DFT results

When NiPdGe2 (Pmc2_1) (using the CoNiGe2 cell parameters) is calculated with HSE06 hybrid DFT, the mean density of states in a window of roughly ±0.2 eV centred on E_F is 0.179 states/eV per atom.
When Li2AuGe (F-43m) is calculated with BEEF-vdW, the mean density of states in a window of roughly ±0.2 eV centred on E_F is 0.272 states/eV per atom, the average v_F is 9.340 10⁵ m/s, the ħω_p (directional average) is 6.445 eV and the ⟨ρλ⟩ (orientational average) is 11.53 10⁻¹⁶ Ω m².
We ran HSE12s on HgNa3F6 (R3) (P = 12 GPa) (remark: doubtful: the average over energy may be far from the value at the Fermi level itself, and can even change the other way) and found that its mean density of states in a window of roughly ±0.2 eV centred on E_F is 0.898 states/eV per atom.
When FeS (P4/nmm) (under uniaxial strain of +2% in the [100] direction, other dimensions fixed) is calculated with r2SCAN+D3(BJ), the mean density of states in a window of roughly ±0.2 eV centred on E_F is 0.444 states/eV per atom, the average v_F is 3.545 10⁵ m/s, the strain-induced change in total energy is 3.254 meV per atom and the σ_uniaxial (tensile > 0) is 3.371 GPa.
When CrBaF6 (R-3m) is calculated with WC, the mean density of states in a window of roughly ±0.2 eV centred on E_F is 0.906 states/eV per atom, the spin polarization around the Fermi energy is 100 % and the largest single-site spin moment (m_max) is 1.855 Bohr magnetons.
When Bi2TiZr3P2 (P3m1) is calculated with rev-vdW-DF2, the mean density of states in a window of roughly ±0.2 eV centred on E_F is 0.360 states/eV per atom.
When AlZnSr2 (R3m) is calculated with r2SCAN meta-GGA, the mean density of states in a window of roughly ±0.2 eV centred on E_F is 0.900 states/eV per atom, the average v_F is 3.545 10⁵ m/s, the ħω_p (directional average) is 3.571 eV, the intraband plasma frequency ω_p (E ∥ ab) is 3.894 eV, the ⟨ρλ⟩ (orientational average) is 18.04 10⁻¹⁶ Ω m² and the (ρλ)_ab is 15.90 10⁻¹⁶ Ω m².
When Zr3Y (P6_3/mmc) is calculated with optPBE-vdW, the mean density of states in a window of roughly ±0.2 eV centred on E_F is 0.955 states/eV per atom.